r2SCAN gives Sn3NiSr (Cmmm) a Fermi-level density of states g(EF) in the presence of SOC of 0.37 per eV per atom. r²SCAN+rVV10 gives AcRbSiTe4 (P21/m) a Rb 4p orbital occupancy per atom of 6.0, an occupied Rb 4p band centre relative to the VBM of -11.24 eV, an Ac 6d orbital occupancy per atom of 1.8, an Ac 5f orbital occupancy per atom of 0.4, an occupied Ac 5f band centre relative to the VBM of -2.94 eV and a Si 3p orbital occupancy per atom of 2.5.